Relaxed structures from a DFT study of these cases:
- an O vacancy with added H near the interface of monoclinic HfO2(001) on amorphous SiO2
- an O vacancy near the interface of monoclinic HfO2(001) on amorphous SiO2

They can include metastable forms and reference structures, such as a clean host or a free molecule. Learned potentials proposed many of the starting structures, and made any amorphous part.

A periodic cell (HHf50O177Si39, net moment 1 μB), relaxed in r2SCAN:
267
Lattice="11.4649 0 0 0.1224 11.5557 0 0 0 26.6217" pbc="T T T"
O 10.502 1.824 0.108
O 0.539 4.073 0.058
O 2.88 8.641 0.083
O 7.939 8.817 0.103
O 3.454 11.317 0.082
O 1.179 6.727 0.207
O 6.161 4.161 0.305
O 2.788 2.291 0.51
O 9.647 5.294 0.524
O 0.589 9.302 0.514
O 7.458 0.237 0.628
Hf 5.683 11.392 0.676
O 5.457 7.004 0.756
Hf 3.545 6.777 0.948
Hf 9.994 9.01 0.974
Hf 0.787 2.228 1.227
Hf 7.766 4.487 1.248
Hf 9.127 0.782 1.406
Hf 4.731 3.191 1.383
Hf 2.407 10.095 1.546
Hf 0.134 5.579 1.587
O 3.608 4.895 1.747
Hf 6.823 7.982 1.676
O 1.187 0.305 1.77
O 8.312 2.681 1.81
O 5.852 9.721 1.883
O 10.627 7.347 2.001
O 5.475 1.443 2.362
O 10.134 10.685 2.401
O 0.913 3.769 2.548
O 7.752 6.162 2.468
O 3.288 8.35 2.562
O 10.816 1.746 2.746
O 8.613 8.67 2.72
O 6.298 4.019 2.827
O 1.675 6.271 2.827
O 3.858 10.965 2.771
O 3.551 2.857 3.231
O 10.332 5.115 3.246
O 8.149 0.559 3.294
O 1.256 9.737 3.284
O 5.893 7.58 3.5
Hf 0.21 -0.001 3.658
Hf 7.143 2.292 3.693
Hf 2.618 4.616 3.7
Hf 9.49 6.97 3.713
Hf 4.835 9.348 3.744
Hf 3.978 1.053 4.022
Hf 1.768 7.93 4.133
Hf 8.667 10.296 4.1
Hf 10.854 3.348 4.166
Hf 6.318 5.686 4.18
O 1.935 0.802 4.391
O 8.85 3.046 4.51
O 4.317 5.398 4.473
O 6.65 10.04 4.451
O 11.222 7.565 4.56
O 5.866 1.315 5.038
O 1.308 3.636 5.103
O 8.226 5.924 5.127
O 10.545 10.545 5.05
O 3.645 8.25 5.155
O 11.144 1.461 5.344
O 4.367 10.73 5.34
O 6.593 3.784 5.394
O 2.054 6.069 5.426
O 8.941 8.385 5.369
O 3.594 2.04 5.906
O 1.36 8.941 5.948
O 8.275 11.289 5.94
O 10.501 4.342 6.004
O 5.955 6.582 6.061
Hf 1.593 1.74 6.275
Hf 6.272 10.964 6.296
Hf 8.472 4.056 6.364
Hf 3.924 6.357 6.38
Hf 10.84 8.602 6.352
Hf 9.892 0.41 6.715
Hf 5.308 2.76 6.725
Hf 3.105 9.664 6.734
Hf 0.777 5.057 6.804
Hf 7.702 7.344 6.798
O 2.107 11.444 7.014
O 8.945 2.226 7.133
O 4.344 4.535 7.14
O 6.7 9.121 7.089
O 11.266 6.809 7.213
O 10.876 10.27 7.647
O 6.201 1.054 7.666
O 1.641 3.334 7.717
O 8.571 5.646 7.789
O 4.002 7.957 7.766
O 4.772 10.534 7.926
O 0.087 1.296 7.958
O 7.002 3.629 8.006
O 9.342 8.193 8.023
O 2.434 5.919 8.05
O 8.838 0.097 8.548
O 2.058 9.351 8.52
O 4.269 2.455 8.553
O 11.191 4.696 8.74
O 6.663 7.046 8.69
Hf 7.894 1.876 8.915
Hf 5.662 8.821 8.943
Hf 1.085 11.106 8.878
Hf 3.294 4.225 8.998
Hf 10.241 6.503 9.104
Hf 4.688 0.609 9.28
Hf 0.154 2.828 9.365
Hf 7.076 5.218 9.444
Hf 2.517 7.584 9.444
Hf 9.376 9.811 9.356
O 2.684 0.321 9.637
O 7.377 9.566 9.71
O 0.533 7.272 9.791
O 9.612 2.525 9.868
O 5.052 4.921 9.867
O 11.25 10.132 10.204
O 6.564 0.85 10.271
O 1.952 3.277 10.326
O 8.941 5.359 10.425
O 4.464 7.76 10.41
O 0.445 0.972 10.549
O 5.113 10.258 10.511
O 7.262 3.296 10.551
O 2.8 5.702 10.671
O 9.668 7.921 10.69
O 4.275 1.656 11.067
O 2.133 8.825 11.115
O 8.953 10.938 11.156
Hf 2.294 1.239 11.539
O 6.699 6.083 11.511
Hf 9.09 3.627 11.635
Hf 7.044 10.449 11.608
O 11.27 3.383 11.66
Hf 4.703 5.936 11.655
Hf 0.111 8.205 11.691
Hf 6.07 2.194 11.812
Hf 10.744 11.47 11.838
Hf 3.857 9.467 11.905
Hf 1.533 4.774 12.08
H 11.339 2.662 12.311
O 7.507 8.739 12.34
O 2.985 11.148 12.315
Hf 8.43 7.004 12.38
O 4.939 3.872 12.519
O 1.476 7.002 12.719
O 11.038 9.799 12.716
O 9.595 1.613 12.811
O 7.16 0.668 12.895
O 2.452 2.881 12.9
O 4.064 7.702 13.024
O 7.581 3.07 13.064
O 9.423 4.923 13.065
O 10.437 7.118 13.144
O 5.432 10.51 13.1
O 0.647 0.691 13.167
O 3.195 5.412 13.366
O 4.744 1.604 13.601
Si 3.919 3.099 13.564
Si 8.214 1.685 13.662
Si 10.862 5.533 13.7
Si 2.763 6.952 13.686
Si 5.013 0.063 14.247
O 7.965 6.871 14.304
O 1.608 9.88 14.315
Si 0.812 11.329 14.497
O 3.825 3.475 15.092
O 10.771 11.026 15.073
O 3.89 11.073 15.074
O 2.406 7.498 15.167
O 8.182 1.679 15.283
O 6.107 0.27 15.407
O 10.724 5.293 15.362
O 9 9.02 15.457
Si 1.638 8.866 15.596
O 1.499 0.488 15.732
Si 8.265 7.573 15.703
O 0.093 8.663 15.99
Si 10.334 9.74 15.984
Si 6.866 1.412 16.247
Si 2.894 11.211 16.323
O 5.994 2.782 16.417
Si 4.605 3.634 16.484
O 6.872 7.798 16.472
O 4.784 5.226 16.685
O 9.14 6.723 16.786
O 2.432 9.702 16.752
Si 10.414 5.739 16.892
O 3.471 0.438 17.537
O 0.229 6.533 17.489
O 10.107 10.265 17.481
O 3.579 3.086 17.595
O 4.626 7.764 17.628
O 7.186 0.828 17.717
Si 6.15 8.335 17.787
O 6.4 9.921 17.831
Si 4.244 6.201 17.872
O 10.142 4.593 18.07
O 2.674 6.039 18.105
Si 3.12 1.773 18.397
O 1.54 1.757 18.69
Si 1.233 6.364 18.73
Si 7.043 11.112 18.718
Si 10.054 10.59 19.048
O 5.03 5.677 19.182
O 6.676 7.741 19.218
O 10.798 0.362 19.339
O 8.474 10.762 19.412
Si 10.746 4.356 19.59
O 1.307 7.712 19.6
O 3.996 1.766 19.735
O 0.693 5.156 19.662
Si 0.405 1.466 19.813
O 5.918 11.368 19.848
O 10.743 9.398 19.909
O 11.019 2.816 19.97
Si 6.156 6.445 20.035
O 7.383 5.45 20.295
O 1.828 10.111 20.442
Si 0.722 8.913 20.478
Si 4.829 0.781 20.698
O 9.799 4.872 20.809
O 1.18 0.986 21.176
O 5.877 1.676 21.531
Si 8.357 5.006 21.502
O 5.453 6.803 21.46
Si 2.196 11.227 21.573
O 3.801 11.542 21.558
O 5.24 4.166 21.961
O 0.547 8.471 22.034
O 7.78 3.587 22.111
Si 6.282 2.987 22.362
Si 5.048 5.671 22.543
O 8.333 6.176 22.655
O 1.709 10.601 23.012
O 3.561 5.798 23.101
Si 0.744 9.32 23.398
O 6.034 5.804 23.82
O 6.092 2.486 23.903
O 10.772 9.796 23.944
Si 7.423 6.585 23.957
O 7.131 8.146 24.236
O 10.131 0.688 24.33
O 11.233 2.977 24.42
O 1.73 4.643 24.368
O 8.279 10.4 24.497
O 3.552 1.432 24.584
Si 3.236 5.16 24.563
O 1.333 8.394 24.587
O 10.739 5.5 24.759
Si 9.808 10.752 24.8
Si 4.836 2.427 24.901
O 4.169 3.887 24.951
Si 0.346 4.345 25.068
Si 11.096 1.599 25.206
O 8.168 6.006 25.28
Si 7.276 9.39 25.286
O 1.137 1.061 25.658
O 3.453 6.223 25.701
O 5.944 10.177 25.713
Si 9.7 6.206 25.77
Si 2.77 1.09 25.969
O 10.148 7.718 26.001
Si 1.38 8.21 26.188
O 5.238 1.821 26.371
O 9.976 10.753 26.419

A periodic cell (HHf50O177Si39, net moment 1 μB), relaxed in r2SCAN:
267
Lattice="11.4649 0 0 0.1224 11.5557 0 0 0 26.6217" pbc="T T T"
O 10.504 1.822 0.101
O 0.539 4.074 0.051
O 2.879 8.643 0.08
O 7.941 8.822 0.104
O 3.458 11.319 0.083
O 1.179 6.726 0.207
O 6.156 4.166 0.299
O 2.785 2.293 0.504
O 9.647 5.293 0.523
O 0.587 9.304 0.511
O 7.459 0.242 0.618
O 5.458 7.014 0.749
Hf 5.685 11.396 0.676
Hf 3.547 6.781 0.946
Hf 9.994 9.012 0.976
Hf 0.787 2.23 1.223
Hf 7.762 4.489 1.241
Hf 9.127 0.784 1.402
Hf 4.729 3.193 1.384
Hf 2.407 10.096 1.544
Hf 0.132 5.58 1.584
O 3.609 4.899 1.745
Hf 6.822 7.987 1.677
O 1.191 0.31 1.77
O 8.309 2.683 1.802
O 5.855 9.729 1.886
O 10.628 7.35 2
O 5.472 1.444 2.36
O 10.132 10.687 2.398
O 0.911 3.771 2.542
O 7.748 6.164 2.46
O 3.288 8.352 2.559
O 10.816 1.746 2.741
O 8.613 8.67 2.726
O 6.295 4.02 2.819
O 1.672 6.272 2.824
O 3.854 10.965 2.776
O 3.544 2.856 3.226
O 10.329 5.118 3.238
O 8.143 0.558 3.286
O 1.249 9.738 3.273
O 5.887 7.581 3.494
Hf 0.212 0.002 3.657
Hf 7.14 2.293 3.686
Hf 2.616 4.62 3.698
Hf 9.493 6.973 3.715
Hf 4.835 9.352 3.746
Hf 3.97 1.055 4.026
Hf 1.768 7.934 4.129
Hf 8.666 10.303 4.103
Hf 10.856 3.352 4.158
Hf 6.318 5.689 4.172
O 1.932 0.794 4.403
O 8.85 3.045 4.5
O 4.318 5.397 4.47
O 6.652 10.033 4.458
O 11.223 7.568 4.563
O 5.863 1.318 5.034
O 1.306 3.641 5.097
O 8.22 5.931 5.114
O 10.548 10.555 5.052
O 3.643 8.255 5.153
O 11.144 1.472 5.345
O 4.37 10.732 5.347
O 6.594 3.785 5.382
O 2.057 6.08 5.417
O 8.947 8.39 5.384
O 3.588 2.046 5.901
O 1.358 8.968 5.929
O 8.277 11.298 5.935
O 10.495 4.366 5.978
O 5.955 6.594 6.052
Hf 1.585 1.744 6.29
Hf 8.472 4.056 6.349
Hf 6.275 10.965 6.301
Hf 3.924 6.358 6.374
Hf 10.847 8.62 6.354
Hf 9.9 0.422 6.719
Hf 5.307 2.756 6.714
Hf 3.102 9.666 6.739
Hf 0.768 5.066 6.792
Hf 7.697 7.348 6.795
O 2.124 11.453 7.038
O 8.943 2.229 7.123
O 4.354 4.535 7.131
O 6.713 9.131 7.105
O 11.285 6.844 7.223
O 6.199 1.052 7.661
O 1.642 3.354 7.705
O 10.871 10.277 7.66
O 8.566 5.653 7.766
O 4.003 7.963 7.759
O 4.773 10.528 7.939
O 0.09 1.289 7.967
O 6.997 3.63 7.989
O 2.441 5.924 8.035
O 9.342 8.198 8.062
O 8.816 0.085 8.536
O 4.271 2.445 8.54
O 2.019 9.328 8.507
O 11.175 4.72 8.671
O 6.653 7.041 8.683
Hf 7.882 1.878 8.907
Hf 5.666 8.821 8.949
Hf 1.089 11.121 8.892
Hf 3.297 4.211 8.984
Hf 10.223 6.51 9.089
Hf 4.686 0.612 9.294
Hf 0.156 2.886 9.397
Hf 7.064 5.203 9.425
Hf 2.521 7.57 9.425
Hf 9.375 9.848 9.365
O 2.691 0.296 9.664
O 7.392 9.542 9.741
O 9.608 2.463 9.84
O 5.048 4.894 9.868
O 0.538 7.165 9.862
O 11.26 10.103 10.23
O 6.573 0.851 10.271
O 2.024 3.201 10.299
O 8.923 5.367 10.38
O 4.437 7.763 10.388
O 7.294 3.299 10.53
O 5.134 10.256 10.521
O 0.444 0.974 10.577
O 2.781 5.704 10.652
O 9.7 7.856 10.784
O 4.295 1.648 11.079
O 2.125 8.847 11.092
O 8.972 10.951 11.167
O 11.247 3.714 11.327
O 6.669 6.115 11.494
Hf 2.288 1.273 11.554
Hf 9.207 3.613 11.578
Hf 4.646 5.92 11.645
Hf 7.057 10.466 11.62
Hf 0.161 8.272 11.662
Hf 6.097 2.227 11.807
Hf 3.853 9.498 11.902
Hf 10.76 11.513 11.878
Hf 1.438 4.772 12.038
Hf 8.34 6.968 12.327
O 2.985 11.165 12.331
O 7.521 8.751 12.369
O 4.957 3.885 12.51
O 1.46 7.021 12.731
O 11.012 9.798 12.749
O 9.626 1.64 12.808
O 7.18 0.704 12.893
O 2.45 2.908 12.901
O 7.631 3.116 13.047
O 9.455 5.046 12.97
O 4.046 7.739 13.013
O 5.441 10.539 13.1
O 0.65 0.644 13.227
O 3.238 5.434 13.324
O 10.47 7.21 13.397
O 4.758 1.642 13.605
Si 8.238 1.731 13.649
Si 3.918 3.135 13.552
Si 2.769 6.95 13.673
Si 10.882 5.421 13.762
H 10.356 7.862 14.111
Si 5.023 0.102 14.238
O 7.928 6.822 14.285
O 1.62 9.843 14.35
Si 0.819 11.291 14.549
O 3.831 3.514 15.083
O 3.895 11.135 15.074
O 2.436 7.463 15.178
O 10.789 10.966 15.159
O 8.196 1.712 15.274
O 6.125 0.287 15.398
O 10.63 5.139 15.389
O 9.167 8.832 15.385
Si 1.718 8.846 15.638
Si 8.252 7.487 15.694
O 1.49 0.443 15.798
O 0.186 8.649 16.106
Si 10.378 9.67 16.05
Si 6.879 1.437 16.232
Si 2.932 11.218 16.349
O 5.998 2.802 16.409
Si 4.609 3.653 16.476
O 6.902 7.869 16.459
O 4.786 5.243 16.7
O 9.065 6.591 16.79
O 2.544 9.683 16.765
Si 10.343 5.612 16.917
O 0.177 6.413 17.458
O 9.972 10.123 17.525
O 3.486 0.453 17.571
O 3.584 3.101 17.589
O 4.646 7.772 17.622
O 7.197 0.848 17.704
Si 6.164 8.352 17.792
Si 4.233 6.217 17.88
O 6.407 9.937 17.854
O 10.084 4.494 18.108
O 2.655 6.081 18.101
Si 3.115 1.801 18.404
O 1.53 1.795 18.677
Si 1.186 6.311 18.707
Si 7.033 11.151 18.721
Si 10.013 10.577 19.067
O 10.819 0.33 19.217
O 5.006 5.697 19.2
O 6.693 7.73 19.207
O 8.452 10.824 19.454
Si 10.727 4.294 19.618
O 0.685 5.08 19.634
O 1.171 7.665 19.571
Si 0.394 1.43 19.777
O 3.96 1.809 19.764
O 5.889 11.417 19.824
O 10.982 2.755 20.008
Si 6.159 6.445 20.037
O 10.694 9.422 19.976
O 7.383 5.443 20.29
O 1.821 10.033 20.43
Si 0.673 8.874 20.488
Si 4.796 0.8 20.7
O 9.798 4.851 20.83
O 1.151 0.912 21.13
Si 8.348 4.995 21.507
O 5.469 6.812 21.466
Si 2.181 11.171 21.545
O 3.778 11.515 21.526
O 5.838 1.673 21.559
O 5.239 4.176 21.963
O 0.526 8.425 22.043
O 7.769 3.574 22.106
Si 6.268 2.989 22.371
Si 5.048 5.681 22.548
O 8.322 6.166 22.657
O 1.7 10.564 22.991
O 3.558 5.811 23.096
Si 0.73 9.292 23.396
O 6.027 5.809 23.829
O 6.095 2.5 23.916
O 10.764 9.785 23.94
Si 7.42 6.585 23.962
O 7.135 8.149 24.236
O 10.139 0.681 24.323
O 11.24 2.973 24.414
O 1.722 4.658 24.357
O 8.277 10.403 24.495
O 3.555 1.431 24.583
Si 3.229 5.169 24.558
O 1.327 8.379 24.588
O 10.73 5.496 24.754
Si 9.808 10.749 24.797
Si 4.832 2.434 24.905
O 4.156 3.89 24.941
Si 0.343 4.345 25.063
Si 11.101 1.595 25.2
O 8.165 6.006 25.284
Si 7.276 9.393 25.287
O 1.14 1.054 25.651
O 3.452 6.227 25.698
O 5.943 10.177 25.713
Si 9.698 6.206 25.771
Si 2.772 1.089 25.967
O 10.148 7.717 26
Si 1.378 8.208 26.19
O 5.234 1.827 26.373
O 9.977 10.752 26.415

A periodic cell (HHf50O177Si39, charge -1), relaxed in r2SCAN:
267
Lattice="11.4649 0 0 0.1224 11.5557 0 0 0 26.6217" pbc="T T T"
O 10.501 1.827 0.105
O 0.538 4.081 0.057
O 2.868 8.651 0.083
O 7.923 8.812 0.091
O 3.453 11.326 0.082
O 1.174 6.729 0.207
O 6.151 4.172 0.305
O 2.776 2.3 0.502
O 9.627 5.295 0.506
O 0.572 9.306 0.519
O 7.451 0.236 0.618
O 5.436 7.012 0.746
Hf 5.676 11.396 0.679
Hf 3.526 6.779 0.946
Hf 9.975 9.014 0.977
Hf 0.777 2.232 1.236
Hf 7.754 4.488 1.255
Hf 9.114 0.789 1.413
Hf 4.721 3.195 1.396
Hf 0.114 5.581 1.592
Hf 2.395 10.099 1.556
O 3.592 4.898 1.74
Hf 6.797 7.987 1.678
O 1.181 0.315 1.77
O 8.298 2.682 1.803
O 5.826 9.726 1.873
O 10.602 7.347 1.988
O 5.453 1.438 2.356
O 10.114 10.686 2.393
O 7.726 6.166 2.459
O 0.89 3.771 2.551
O 3.268 8.345 2.556
O 10.798 1.743 2.741
O 8.59 8.674 2.707
O 6.276 4.014 2.825
O 1.652 6.268 2.822
O 3.834 10.964 2.784
O 3.528 2.857 3.231
O 10.3 5.115 3.226
O 8.128 0.563 3.286
O 1.234 9.741 3.273
O 5.869 7.582 3.495
Hf 0.191 0.003 3.666
Hf 7.116 2.29 3.705
Hf 2.59 4.617 3.712
Hf 9.462 6.974 3.712
Hf 4.808 9.35 3.758
Hf 3.946 1.055 4.044
Hf 1.75 7.931 4.138
Hf 8.637 10.3 4.104
Hf 10.825 3.354 4.175
Hf 6.287 5.685 4.187
O 1.908 0.797 4.403
O 6.621 10.048 4.44
O 8.821 3.046 4.504
O 4.291 5.39 4.471
O 11.196 7.573 4.542
O 5.838 1.319 5.037
O 10.521 10.556 5.047
O 1.286 3.64 5.107
O 8.195 5.931 5.115
O 3.618 8.257 5.15
O 11.119 1.472 5.341
O 8.909 8.393 5.347
O 6.567 3.784 5.391
O 2.031 6.079 5.418
O 4.342 10.732 5.35
O 3.564 2.036 5.92
O 1.328 8.967 5.923
O 8.245 11.291 5.929
O 10.465 4.365 5.975
O 5.92 6.574 6.058
Hf 1.556 1.744 6.305
Hf 10.809 8.622 6.336
Hf 6.241 10.966 6.307
Hf 8.437 4.064 6.372
Hf 3.889 6.328 6.404
Hf 9.865 0.423 6.727
Hf 5.275 2.772 6.749
Hf 3.071 9.656 6.75
Hf 0.749 5.057 6.816
Hf 7.655 7.356 6.794
O 2.098 11.453 7.037
O 8.92 2.238 7.124
O 4.32 4.521 7.145
O 6.649 9.121 7.068
O 11.253 6.843 7.192
O 6.164 1.042 7.671
O 1.59 3.328 7.729
O 3.963 7.948 7.749
O 10.844 10.272 7.654
O 8.528 5.656 7.781
O 4.735 10.526 7.942
O 0.048 1.272 7.956
O 6.967 3.631 8.003
O 9.3 8.216 7.981
O 2.395 5.891 8.052
O 8.788 0.096 8.522
O 1.979 9.332 8.507
O 4.258 2.442 8.591
O 11.114 4.723 8.648
O 6.662 7.079 8.692
Hf 7.846 1.882 8.91
Hf 1.052 11.114 8.881
Hf 10.166 6.534 9.045
Hf 5.611 8.813 8.956
Hf 3.273 4.181 9.092
Hf 4.676 0.591 9.316
Hf 9.331 9.826 9.346
Hf 0.099 2.885 9.375
Hf 2.46 7.547 9.43
Hf 7.02 5.24 9.501
O 2.676 0.252 9.669
O 7.34 9.598 9.681
O 5 5.046 9.775
O 0.42 7.227 9.829
O 9.573 2.428 9.855
O 11.228 10.102 10.227
O 6.563 0.844 10.279
O 1.953 3.08 10.312
O 4.366 7.808 10.377
O 7.25 3.302 10.536
O 8.959 5.411 10.455
O 5.114 10.259 10.534
O 0.417 0.942 10.563
O 9.579 7.985 10.636
O 2.493 5.876 10.709
O 4.285 1.6 11.129
O 2.064 8.764 11.132
O 8.947 10.936 11.153
O 11.242 3.736 11.286
O 6.671 5.987 11.496
Hf 2.278 1.153 11.552
Hf 9.195 3.615 11.583
Hf 4.496 5.741 11.642
Hf 11.5 8.351 11.594
Hf 7.032 10.444 11.6
Hf 6.096 2.206 11.831
Hf 3.845 9.39 11.883
Hf 10.722 11.53 11.871
Hf 1.656 4.477 11.964
Hf 8.353 6.952 12.271
O 7.463 8.695 12.279
O 2.986 11.063 12.337
O 5.013 3.816 12.723
O 9.628 1.599 12.832
O 10.987 9.839 12.773
O 7.175 0.658 12.905
O 2.504 2.776 12.934
O 10.483 6.975 12.91
O 7.615 3.06 13.043
O 9.497 4.774 13.136
O 4.035 7.708 13.08
O 5.454 10.434 13.121
O 0.687 0.651 13.191
O 1.35 7.561 13.221
O 2.981 5.497 13.374
Si 3.959 2.959 13.628
Si 10.932 5.423 13.617
O 4.756 1.493 13.682
Si 8.234 1.693 13.653
Si 2.799 7.025 13.855
H 0.621 7.51 13.864
O 8.046 6.85 14.244
Si 5.19 11.516 14.287
O 1.69 9.917 14.443
Si 0.891 11.358 14.552
O 3.751 3.403 15.134
O 3.989 10.956 15.18
O 10.878 11.04 15.196
O 8.202 1.693 15.28
O 10.881 5.314 15.313
O 6.188 0.203 15.424
O 2.586 7.552 15.387
O 9.119 8.977 15.393
Si 8.349 7.545 15.639
O 1.626 0.576 15.727
Si 1.746 8.918 15.731
O 0.182 8.627 16.011
Si 10.412 9.705 16.002
Si 6.89 1.401 16.232
O 5.983 2.758 16.382
O 6.976 7.812 16.441
Si 2.969 11.265 16.374
Si 4.609 3.635 16.469
O 4.778 5.241 16.596
O 9.21 6.673 16.721
Si 10.498 5.711 16.841
O 2.43 9.809 16.91
O 0.289 6.509 17.484
O 10.097 10.139 17.515
O 3.576 0.526 17.551
O 4.713 7.767 17.589
O 7.21 0.852 17.722
O 3.645 3.167 17.674
Si 4.297 6.209 17.816
Si 6.241 8.327 17.758
O 6.48 9.914 17.84
O 10.209 4.565 18.026
O 2.738 6.08 18.139
Si 3.184 1.832 18.433
O 1.598 1.786 18.691
Si 1.276 6.349 18.736
Si 7.08 11.131 18.717
O 5.12 5.64 19.085
Si 10.083 10.578 19.053
O 6.748 7.712 19.19
O 10.87 0.341 19.253
O 8.514 10.812 19.43
Si 10.784 4.334 19.559
O 0.739 5.121 19.647
O 1.29 7.693 19.616
Si 0.445 1.452 19.782
O 4.027 1.8 19.792
O 5.935 11.377 19.833
O 11.036 2.789 19.946
Si 6.201 6.413 19.986
O 10.758 9.419 19.966
O 7.416 5.413 20.274
Si 0.738 8.902 20.5
O 1.865 10.081 20.451
Si 4.862 0.779 20.715
O 9.828 4.852 20.776
O 1.2 0.96 21.151
O 5.449 6.764 21.389
Si 8.391 4.994 21.486
O 5.926 1.646 21.558
Si 2.223 11.211 21.571
O 3.828 11.528 21.557
O 5.259 4.14 21.942
O 7.808 3.585 22.118
O 0.57 8.458 22.053
Si 6.31 2.978 22.373
Si 5.057 5.654 22.503
O 8.358 6.186 22.617
O 1.724 10.601 23.011
O 3.575 5.789 23.074
Si 0.75 9.327 23.407
O 6.055 5.813 23.765
O 6.105 2.495 23.916
Si 7.441 6.598 23.919
O 10.775 9.816 23.928
O 7.136 8.156 24.208
O 10.125 0.699 24.328
O 11.242 2.982 24.419
O 1.735 4.651 24.358
Si 3.242 5.173 24.548
O 8.278 10.401 24.485
O 3.555 1.444 24.584
O 1.328 8.402 24.597
O 10.748 5.507 24.753
Si 9.805 10.759 24.796
Si 4.839 2.439 24.907
O 4.178 3.901 24.929
Si 0.354 4.351 25.069
Si 11.097 1.603 25.206
O 8.177 6.011 25.236
Si 7.27 9.393 25.276
O 1.136 1.052 25.641
O 3.451 6.241 25.681
O 5.94 10.184 25.697
Si 9.698 6.212 25.758
Si 2.766 1.097 25.968
O 10.142 7.725 25.988
Si 1.367 8.216 26.199
O 5.233 1.834 26.375
O 9.97 10.754 26.41
